amorphous Fe0.69Si0.17B0.14
functional: r2SCAN
remark: a learned potential made the glass
material density: 6.83 g/cm³

amorphous Si0.47Mg0.31Y0.22O1.58
functional: a learned potential
mass density ρm: 3.264 g/cm³
atomic number density: 77.364 atoms/nm³
average coordination number of the cations: 4.853

amorphous Si0.29Te0.31Se0.4
functional: r2SCAN+rVV10
remark: a learned potential made the glass
material density: 3.82 g/cm³

amorphous Al95La5 oxide
functional: r2SCAN+rVV10
remark: a learned potential made the glass
material density: 3.40 g/cm³

amorphous Ge0.38Sb0.24Se0.38
functional: r2SCAN+rVV10
remark: a learned potential made the glass
material density: 5.205 g/cm³
Young modulus: 32.710 GPa
mean number of nearest neighbours: 3.037
average nearest-neighbor bond length: 2.573 Å
formation energy per atom: -0.044 eV per atom

amorphous Ge0.12As0.22Te0.66
functional: r2SCAN+rVV10
remark: a learned potential made the glass
material density: 5.387 g/cm³
Young modulus: 20.113 GPa
mean number of nearest neighbours: 2.527
average nearest-neighbor bond length: 2.670 Å
formation energy per atom: 0.089 eV per atom

amorphous Fe0.4Co0.25B0.35
functional: r2SCAN
remark: a learned potential made the glass
material density: 7.352 g/cm³
mean number of nearest neighbours: 11.755
average nearest-neighbor bond length: 2.358 Å
formation energy per atom: -0.046 eV per atom

amorphous Ga0.65Zn0.35O1.325
functional: r2SCAN+rVV10
remark: a learned potential made the glass
material density: 5.27 g/cm³

amorphous Al70Mg20Ti10 oxide
functional: r2SCAN+rVV10
remark: a learned potential made the glass
material density: 3.121 g/cm³
Young modulus: 135.073 GPa
average coordination number of the cations: 4.592
average nearest-neighbor bond length: 1.858 Å
formation energy per atom: -3.186 eV per atom

amorphous La52Nb48 oxide
functional: r2SCAN+rVV10
remark: a learned potential made the glass
material density: 5.53 g/cm³

amorphous silicon lanthanum oxynitride (La/(Si+La) = 0.26, N/(N+O) = 0.17)
functional: a learned potential
mass density ρm: 3.582 g/cm³
atomic number density: 70.043 atoms/nm³
average coordination number of the cations: 4.769

amorphous Sn0.55Al0.38Ge0.07O1.81
functional: r2SCAN+rVV10
remark: a learned potential made the glass
material density: 5.472 g/cm³
Young modulus: 143.576 GPa
average coordination number of the cations: 5.420
average nearest-neighbor bond length: 1.974 Å
formation energy per atom: -2.237 eV per atom

amorphous Fe0.65Ge0.35
functional: r2SCAN
remark: a learned potential made the glass
material density: 7.78 g/cm³

amorphous Sn0.65Zn0.19In0.16O1.73
functional: r2SCAN+rVV10
remark: a learned potential made the glass
material density: 6.458 g/cm³
Young modulus: 113.068 GPa
average coordination number of the cations: 5.577
average nearest-neighbor bond length: 2.073 Å
formation energy per atom: -1.730 eV per atom

amorphous silicon magnesium oxynitride (Mg/(Si+Mg) = 0.14, N/(N+O) = 0.06)
functional: a learned potential
mass density ρm: 2.345 g/cm³
atomic number density: 70.476 atoms/nm³
average coordination number of the cations: 4.075

amorphous hafnium barium oxynitride (Ba/(Hf+Ba) = 0.35, N/(N+O) = 0.31)
functional: r2SCAN+rVV10
remark: a learned potential made the glass
material density: 7.74 g/cm³

amorphous Sb–Te–Se (60 at.% Sb, 10 at.% Te and 30 at.% Se)
functional: r2SCAN+rVV10
remark: a learned potential made the glass
material density: 5.79 g/cm³

amorphous As0.43Te0.57
functional: r2SCAN+rVV10
remark: a learned potential made the glass
material density: 5.391 g/cm³
Young modulus: 19.927 GPa
mean number of nearest neighbours: 2.480
average nearest-neighbor bond length: 2.650 Å
formation energy per atom: 0.118 eV per atom

amorphous Ge12Te70Se18
functional: r2SCAN+rVV10
remark: a learned potential made the glass
material density: 5.321 g/cm³
Young modulus: 18.184 GPa
mean number of nearest neighbours: 2.387
average nearest-neighbor bond length: 2.680 Å
formation energy per atom: 0.045 eV per atom

amorphous Ge49Se51
functional: r2SCAN+rVV10
remark: a learned potential made the glass
material density: 4.76 g/cm³

amorphous Si0.08As0.39Se0.35S0.18
functional: a learned potential
mass density ρm: 3.621 g/cm³
atomic number density: 33.615 atoms/nm³
mean number of nearest neighbours per atom: 2.557

amorphous Hf0.31Al0.3La0.2Ti0.19O1.75
functional: r2SCAN+rVV10
remark: a learned potential made the glass
material density: 6.062 g/cm³
Young modulus: 121.768 GPa
average coordination number of the cations: 5.788
average nearest-neighbor bond length: 2.108 Å
formation energy per atom: -3.533 eV per atom

amorphous In0.72Sn0.28O1.64
functional: r2SCAN+rVV10
remark: a learned potential made the glass
material density: 6.832 g/cm³
Young modulus: 121.269 GPa
average coordination number of the cations: 5.777
average nearest-neighbor bond length: 2.138 Å
formation energy per atom: -1.784 eV per atom

amorphous aluminum lanthanum silicon oxynitride (La/(Al+La+Si) = 0.31, Si/(Al+La+Si) = 0.14, N/(N+O) = 0.16)
functional: r2SCAN+rVV10
remark: a learned potential made the glass
material density: 4.336 g/cm³
Young modulus: 106.875 GPa
average coordination number of the cations: 5.076
average nearest-neighbor bond length: 2.104 Å
formation energy per atom: -3.050 eV per atom

amorphous Co47B27Fe13Hf13
functional: r2SCAN
remark: a learned potential made the glass
material density: 9.47 g/cm³

amorphous Ge0.11Te0.89
functional: r2SCAN+rVV10
remark: a learned potential made the glass
material density: 5.617 g/cm³
Young modulus: 19.030 GPa
mean number of nearest neighbours: 2.410
average nearest-neighbor bond length: 2.781 Å
formation energy per atom: 0.106 eV per atom

amorphous Fe0.77Ta0.09Si0.05B0.09
functional: r2SCAN
remark: a learned potential made the glass
material density: 8.626 g/cm³
mean number of nearest neighbours: 12.35
average nearest-neighbor bond length: 2.566 Å
formation energy per atom: 0.042 eV per atom

amorphous Ga0.07As0.5S0.43
functional: a learned potential
mass density ρm: 3.560 g/cm³
atomic number density: 38.202 atoms/nm³
mean number of nearest neighbours per atom: 2.662

amorphous Si0.61La0.3B0.09O1.805
functional: r2SCAN+rVV10
remark: a learned potential made the glass
material density: 3.727 g/cm³
Young modulus: 66.763 GPa
average coordination number of the cations: 4.829
average nearest-neighbor bond length: 1.999 Å
formation energy per atom: -3.199 eV per atom

amorphous Ge24Ga12Se64
functional: r2SCAN+rVV10
remark: a learned potential made the glass
material density: 4.405 g/cm³
Young modulus: 21.642 GPa
mean number of nearest neighbours: 2.823
average nearest-neighbor bond length: 2.396 Å
formation energy per atom: -0.310 eV per atom

amorphous Si82Y18 oxynitride with 40% N
functional: a learned potential
mass density ρm: 3.164 g/cm³
atomic number density: 78.090 atoms/nm³
average coordination number of the cations: 4.433

amorphous As0.5Te0.16Se0.34
functional: r2SCAN+rVV10
remark: a learned potential made the glass
material density: 4.76 g/cm³